When an O dangling bond (backed by one Ge) with added H near the interface of GeO2 on Ge(111) (at a depth of 5.3 Å in amorphous GeO2 from interface 2) is calculated with HSE06 (remark: one site in one model; a lower structure may be missing; not checked against measurements), the energy gained by binding H, relative to interstitial H 4.7 Å into a-GeO2, for EF at the Ge valence-band edge is 2.20 eV, the hydrogen binding energy relative to the interstitial 4.7 Å inside amorphous GeO2, with the Fermi level at the middle of the Ge band gap (positive if bound) is 2.20 eV and the H binding energy, EF at the bottom of the Ge conduction band, reference interstitial H 4.7 Å into amorphous GeO2, positive when bound is 2.20 eV.